[vdW-DF-cx] MgCoIrSn (F-43m, No. 216), biaxial ε∥ = -1.5%, (110) plane: electronic DOS in a window of about ±0.2 eV centered on the Fermi energy = 0.535 states/eV per atom, average vF = 3.315 10⁵ m/s, spin polarization near EF = 20.94 %, maximum spin magnetic moment on a single atom = 0.187 Bohr magnetons
[rev-vdW-DF2] PbMgSe2 (Amm2, No. 38): electron band mass = 0.38 m0
[r2SCAN+D3(BJ)] BiAs7S12 (Pm, No. 6), biaxial ε∥ = +0.8%, (010) plane: lattice parameter along the a axis = 11.09 Å, lattice parameter b = 3.577 Å, unit-cell edge length c = 11.44 Å, ρ_calc = 4.092 g/cc, average nearest-neighbor distance = 2.314 Å, minimum distance from As to its nearest neighbors = 2.249 Å
[MACE-MPA-0 (machine-learned potential)] CuTlSe2 (P-4m2) (remark: without LO-TO splitting): highest Γ-point phonon frequency = 164 1/cm
[SevenNet-l3i5 (machine-learned potential)] LiNa2F4 (Fd-3m, No. 227): bulk modulus B0 = 35 GPa
[LDA] BaHgP (P63/mmc): calculated electronic band gap = 0.00 eV
[MACE-MPA-0 (machine-learned potential)] Y2AgCd (P4/mmm, No. 123): average volume per atom = 25.4 Å3/atom
[r2SCAN] Hf5Ga2Si3 (R-3m, No. 166): electronic DOS in a window of about ±0.2 eV centered on the Fermi energy = 0.399 states/eV per atom
[PBEsol] HfSTe (F-43m, No. 216): isotropic aggregate VP = 3.044 km s⁻¹, vt (polycrystal) = 1.662 km s⁻¹, elastic Debye temperature θD = 184.5 K
[PBEsol] Ta2NbMo3 (R-3m, No. 166), in the Hf2NbMo3 lattice: bulk modulus B0 = 188 GPa
[PBEsol] YInGaN3 (Imm2, No. 44): average volume per atom = 12.2 Å3/atom
[vdW-DF-C09] BaAgPO4 (P-42c, No. 112): electron band mass = 0.48 m0
[r2SCAN] CaSbO3 (R-3, No. 148): median ħω of optical transitions = 6.510 eV
[r2SCAN] CuAgAl2Te4 (P1, No. 1), biaxial ε∥ = +1%, (001) plane: average volume per atom = 29.5 Å3/atom
[PET-OMAD-S (machine-learned potential)] InCuSSe (C2/m, No. 12): E_form = -0.38 eV atom⁻¹
[optPBE-vdW] C6H16CoN10O8 (P-1, No. 2), biaxial ε∥ = +2.4%, (001) plane: maximum spin magnetic moment on a single atom = 2.641 Bohr magnetons